{"formula": "W", "sg": "Pm-3n", "case": "dissolved Ni", "xc": "optB86b-vdW on r²SCAN geometries", "remark": "the same calculation in r2SCAN missed its lab check", "equilibrium interstitial diffusion activation energy Q, measured from its lowest-energy site [eV]": 4.68}
{"formula": "Ni2Si", "sg": "Pnma", "case": "dissolved Li, rich limits set by the pure elements or spontaneous vacancies, ignoring other compounds", "xc": "r2SCAN", "remark": "not checked against measurements", "Q_int (equilibrium, Ni-rich, from the most stable site) [eV]": 4.06, "Q_int (equilibrium, Si-rich, from the most stable site) [eV]": 3.87}
{"formula": "MoN", "sg": "Pnma, no. 62", "case": "Be dissolved, rich limits set by the pure elements or spontaneous vacancies, ignoring other compounds", "xc": "r2SCAN", "remark": "not checked against measurements; the perfect host can distort, which makes this less sure; this route is in doubt", "Q_int (equilibrium, Mo-rich, from the most stable site) [eV]": 4.97, "Q_int (equilibrium, N-rich, from the most stable site) [eV]": 5.99}
{"formula": "ZrSi2", "sg": "Cmcm, no. 63", "case": "Ga dissolved, rich limits set by the pure elements or spontaneous vacancies, ignoring other compounds", "xc": "PBEsol on r²SCAN geometries", "remark": "not checked against measurements", "Q_int (equilibrium, Zr-rich, from the most stable site) [eV]": 4.95, "Q_int (equilibrium, Si-rich, from the most stable site) [eV]": 3.81}
{"formula": "IrO2", "sg": "P4_2/mnm, no. 136", "case": "Ta dissolved, rich limits set by the pure elements or spontaneous vacancies, ignoring other compounds", "xc": "RPBE on r²SCAN geometries", "remark": "not checked against measurements; this route is in doubt", "Q_int (equilibrium, Ir-rich, from the most stable site) [eV]": 6.94, "Q_int (equilibrium, O-rich, from the most stable site) [eV]": 8.76}
{"formula": "Ti5Si3", "sg": "P63/mcm", "case": "dissolved Os, rich limits set by the pure elements or spontaneous vacancies, ignoring other compounds", "xc": "r2SCAN", "remark": "not checked against measurements; a lower, disordered structure isn't counted; this route is in doubt", "Q_int (equilibrium, Ti-rich, from the most stable site) [eV]": 2.28, "Q_int (equilibrium, Si-rich, from the most stable site) [eV]": 3.06}
{"formula": "WC", "sg": "P-6m2", "case": "dissolved Zn, rich limits set by the pure elements or spontaneous vacancies, ignoring other compounds", "xc": "PBEsol on r²SCAN geometries", "remark": "not checked against measurements", "Q_int (equilibrium, W-rich, from the most stable site) [eV]": 5.29, "Q_int (equilibrium, C-rich, from the most stable site) [eV]": 5.78}
{"formula": "WN", "sg": "Pm-3m, no. 221", "case": "In dissolved, rich limits set by the pure elements or spontaneous vacancies, ignoring other compounds", "xc": "PBEsol on r²SCAN geometries", "remark": "not checked against measurements", "Q_int (equilibrium, W-rich, from the most stable site) [eV]": 5.85, "Q_int (equilibrium, N-rich, from the most stable site) [eV]": 6.94}
{"formula": "TiB2", "sg": "P6/mmm", "case": "dissolved V, rich limits set by the pure elements or spontaneous vacancies, ignoring other compounds", "xc": "optB86b-vdW on r²SCAN geometries", "remark": "not checked against measurements; may not be converged with the cell's size; this route is in doubt", "Q_int (equilibrium, Ti-rich, from the most stable site) [eV]": 9.35, "Q_int (equilibrium, B-rich, from the most stable site) [eV]": 12.64}
{"formula": "NiSi2", "sg": "Fm-3m, no. 225", "case": "Mo dissolved, rich limits set by the pure elements or spontaneous vacancies, ignoring other compounds", "xc": "PBEsol on r²SCAN geometries", "remark": "not checked against measurements; this route is in doubt", "Q_int (equilibrium, Ni-rich, from the most stable site) [eV]": 5.45, "Q_int (equilibrium, Si-rich, from the most stable site) [eV]": 5.45}
{"formula": "HfN", "sg": "Fm-3m", "case": "dissolved Nb, rich limits set by the pure elements or spontaneous vacancies, ignoring other compounds", "xc": "optB86b-vdW on r²SCAN geometries", "remark": "not checked against measurements", "Q_int (equilibrium, Hf-rich, from the most stable site) [eV]": 11.59, "Q_int (equilibrium, N-rich, from the most stable site) [eV]": 13.25}
{"formula": "ZrB2", "sg": "P6/mmm, no. 191", "case": "Li dissolved, rich limits set by the pure elements or spontaneous vacancies, ignoring other compounds", "xc": "RPBE on r²SCAN geometries", "remark": "not checked against measurements; may not be converged with the cell's size; this route is in doubt", "Q_int (equilibrium, Zr-rich, from the most stable site) [eV]": 3.88, "Q_int (equilibrium, B-rich, from the most stable site) [eV]": 6.86}
{"formula": "TiSi", "sg": "Pnma, no. 62", "case": "In dissolved, rich limits set by the pure elements or spontaneous vacancies, ignoring other compounds", "xc": "optB86b-vdW on r²SCAN geometries", "remark": "not checked against measurements", "Q_int (equilibrium, Ti-rich, from the most stable site) [eV]": 7.01, "Q_int (equilibrium, Si-rich, from the most stable site) [eV]": 5.47}
{"formula": "NbSi2", "sg": "P6_222, no. 180", "case": "Ti dissolved, rich limits set by the pure elements or spontaneous vacancies, ignoring other compounds", "xc": "optB86b-vdW on r²SCAN geometries", "remark": "not checked against measurements", "Q_int (equilibrium, Nb-rich, from the most stable site) [eV]": 4.29, "Q_int (equilibrium, Si-rich, from the most stable site) [eV]": 5.88}
{"formula": "Mo2C", "sg": "Pbcn, no. 60", "case": "Ti dissolved, rich limits set by the pure elements or spontaneous vacancies, ignoring other compounds", "xc": "r2SCAN", "remark": "not checked against measurements", "Q_int (equilibrium, Mo-rich, from the most stable site) [eV]": 6.66, "Q_int (equilibrium, C-rich, from the most stable site) [eV]": 6.91}
{"formula": "Ni3Si", "sg": "Pm-3m", "case": "dissolved Cu, rich limits set by the pure elements or spontaneous vacancies, ignoring other compounds", "xc": "RPBE on r²SCAN geometries", "remark": "not checked against measurements", "Q_int (equilibrium, Ni-rich, from the most stable site) [eV]": 3.46, "Q_int (equilibrium, Si-rich, from the most stable site) [eV]": 4.02}
{"formula": "W2C", "sg": "P-31m, no. 162", "case": "Li dissolved, rich limits set by the pure elements or spontaneous vacancies, ignoring other compounds", "xc": "optB86b-vdW on r²SCAN geometries", "remark": "not checked against measurements", "Q_int (equilibrium, W-rich, from the most stable site) [eV]": 4.45, "Q_int (equilibrium, C-rich, from the most stable site) [eV]": 4.53}
{"formula": "MoC", "sg": "P-6m2, no. 187", "case": "Pd dissolved, rich limits set by the pure elements or spontaneous vacancies, ignoring other compounds", "xc": "r2SCAN", "remark": "not checked against measurements", "Q_int (equilibrium, Mo-rich, from the most stable site) [eV]": 7.97, "Q_int (equilibrium, C-rich, from the most stable site) [eV]": 8.40}
{"formula": "TaN", "sg": "P-6m2, no. 187", "case": "Ge dissolved, rich limits set by the pure elements or spontaneous vacancies, ignoring other compounds", "xc": "PBEsol on r²SCAN geometries", "remark": "not checked against measurements", "Q_int (equilibrium, Ta-rich, from the most stable site) [eV]": 8.97, "Q_int (equilibrium, N-rich, from the most stable site) [eV]": 11.57}
{"formula": "TaC", "sg": "Fm-3m, no. 225", "case": "Fe dissolved, rich limits set by the pure elements or spontaneous vacancies, ignoring other compounds", "xc": "PBEsol on r²SCAN geometries", "remark": "not checked against measurements", "Q_int (equilibrium, Ta-rich, from the most stable site) [eV]": 5.01, "Q_int (equilibrium, C-rich, from the most stable site) [eV]": 5.44}
{"formula": "RhSi", "sg": "Pnma, no. 62", "case": "Fe dissolved, rich limits set by the pure elements or spontaneous vacancies, ignoring other compounds", "xc": "PBEsol on r²SCAN geometries", "remark": "not checked against measurements", "Q_int (equilibrium, Rh-rich, from the most stable site) [eV]": 2.60, "Q_int (equilibrium, Si-rich, from the most stable site) [eV]": 4.37}
{"formula": "Mo3Si", "sg": "Pm-3n", "case": "dissolved Au, rich limits set by the pure elements or spontaneous vacancies, ignoring other compounds", "xc": "PBEsol on r²SCAN geometries", "remark": "not checked against measurements", "Q_int (equilibrium, Mo-rich, from the most stable site) [eV]": 8.22, "Q_int (equilibrium, Si-rich, from the most stable site) [eV]": 6.74}
{"formula": "Ta", "sg": "Im-3m, no. 229", "case": "Be dissolved", "xc": "RPBE on r²SCAN geometries", "remark": "the same calculation in r2SCAN missed its lab check", "equilibrium interstitial diffusion activation energy Q, measured from its lowest-energy site [eV]": 1.71}
{"formula": "Ta2C", "sg": "P-3m1, no. 164", "case": "Ir dissolved, rich limits set by the pure elements or spontaneous vacancies, ignoring other compounds", "xc": "optB86b-vdW on r²SCAN geometries", "remark": "not checked against measurements", "Q_int (equilibrium, Ta-rich, from the most stable site) [eV]": 6.79, "Q_int (equilibrium, C-rich, from the most stable site) [eV]": 7.79}